Simulation summary

| compound | symmetry | functional | enthalpy of formation [eV atom⁻¹] |
|---|---|---|---|
| trigonal AgCuIn | P3m1 | PBE | 0.08 |
| monoclinic Mg2SSe | Cm | LDA | -1.30 |
| monoclinic K3Nb2O9Ta | Cm | MACE-MPA-0 (machine-learned potential) | -2.67 |
| monoclinic Al2B6Fe | C2/m | MACE-MPA-0 (machine-learned potential) | -0.05 |